Simulation summary

SG4 predicts that a (11-20) slab of lithium strontium selenide (Li2SrSe2) [P-3m1] (10.7 Å thick film) has an ionization potential of 4.7 eV. WC predicts that BaAuO2 [R-3m] (remark: doubtful: it includes the strain energy of another functional's geometry) has a heat of formation of -1.4 eV/atom. DFT-HSE06 gives the (010) surface of Ge2SeTe [Cm] (4.0 Å film) a γ_surf of 0.2 J/m2. DFT-r2SCAN gives Bi at the Mg position (BiMg) (site 2 of 2) in magnesium mercury sulfide (Mg3HgS4) [Pmn21] (site fraction 1/12) a ΔE_sub of 4.2 eV. AM05 predicts that Ru at the Zn position (RuZn) in wurtzite ZnSe [P63mc] (site fraction 1/18) has a calculated largest E_g near the Fermi energy of 0.233 eV and a calculated HOMO-LUMO gap of 0.000 eV. Measurements on undoped ZnSe (wurtzite, P63mc) find a band gap of 2.8 eV (300 K, direct). DFT-r2SCAN gives a neutral Ti-on-Sn antisite defect (TiSn) in SnTi4C2Se [P-6m2] (32-atom host supercell, chemical potentials taken from the elemental phases) an E_f of 1.4 eV. DFT-HSE06 gives Sn at the Ti position (SnTi) (5-fold site) in titanium nitride (Ti4N3) [Cmmm] (site fraction 1/16) a ΔE_sub of 6.3 eV. DFT-PBEsol gives niobium carbide (Nb3C2) [R-3c] an electronic density of states near the Fermi level (within about 0.4 eV) of 0.439 states/eV per atom. r2SCAN+SOC predicts that Sc at the Zr position (ScZr) in intermetallic ZrTiZnGa [I-4m2] (site fraction 1/8) (remark: doubtful: it includes the strain energy of another functional's geometry) has a ΔE_sub of 0.0 eV. SOGGA predicts that Ni at the Rh position (NiRh) in intermetallic FeRhCo2 [I-4m2] (site fraction 1/8) (remark: doubtful: it includes the strain energy of another functional's geometry) has a ΔE_sub of -0.3 eV. MACE-MPA-0 (machine-learned potential) predicts that Ga5Al7 [C2/m] has a bulk modulus of 68 GPa. DFT-r2SCAN gives a (010) slab of intermetallic Ru3GaAl2 [Cmmm] (12.6 Å thick film) a γ_surf of 2.5 J/m2. DFT-r2SCAN gives Cl at the S position (ClS) (site 4 of 7) in Zn7HgS7Te [Pm] (with 7.14% chlorine) a calculated largest E_g near the Fermi energy of 0.719 eV and a calculated HOMO-LUMO gap of 0.000 eV. SevenNet-l3i5 (machine-learned potential) predicts that intermetallic FePtPd6Ni8 [Cmmm] has a shear sound speed (polycrystalline) of 2.304 km/s and a θ_D from the mean sound velocity of 327.7 K. PBEsol+SOC gives A15 Nb3Ge [Pm-3n] an electronic density of states near the Fermi level (within about 0.4 eV) of 1.122 states/eV per atom. DFT-HSE06 predicts that ZnPd7As2Te2 [C2/m] has an electronic density of states near the Fermi level (within about 0.4 eV) of 0.328 states/eV per atom.